Simulation summary

trigonal Cu2Al [#164], (10-10) surface plane, 7.1 Å slab
functional: EAM (force field)
remark: doubtful: the cells may differ in a second way, such as a distortion that only some of them made, so their differences needn't come from the stated change
surface energy: 1.35 J/m2

tetragonal Cs2TeCl4Br2 [#139], (100) surface plane, 3.8 Å slab
functional: DFT (PBEsol)
surface energy: 0.10 J/m2

trigonal ordered Zr0.5Ti0.5As [#164], (11-20) surface plane, 3.7 Å slab
functional: SG4
remark: doubtful: it includes the strain energy of another functional's geometry
surface energy: 1.29 J/m2

orthorhombic ScTaO4 [#31], (100) surface plane, 5.9 Å slab
functional: rMS-RPBEl
remark: doubtful: it includes the strain energy of another functional's geometry
surface energy: 0.42 J/m2

VPd2 [Immm], (100) surface, 12.1 Å film
functional: DFT (PBEsol)
surface energy: 2.35 J/m2

ZrCoSi [Pnma], (001) surface, 14.1 Å film
functional: PET-OMat-S (machine-learned potential)
surface energy: 2.25 J/m2

monoclinic NiSn6Bi [#12], (110) surface plane, 10.3 Å slab
functional: SG4
remark: doubtful: it includes the strain energy of another functional's geometry
surface energy: 0.62 J/m2

orthorhombic ScTiN [#62], (100) surface plane, 8.0 Å slab
functional: HSE06 hybrid DFT
remark: doubtful: it includes the strain energy of another functional's geometry
surface energy: 1.79 J/m2